First-principles data

[GGA-PBEsol] KLiCdSe2 in I-4m2: formation energy per atom = -1.01 eV/atom
[PET-MAD-S 1.6 (machine-learned potential)] RbKS in F-43m: formation energy per atom = -1.26 eV/atom
[TM] Cu2IrMg in P4/mmm: formation energy per atom = -0.06 eV/atom
[PBEsol+D3] ordered In0.25Ga0.75Sb in I-42m (remark: doubtful: it includes the strain energy of another functional's geometry): formation energy per atom = -0.11 eV/atom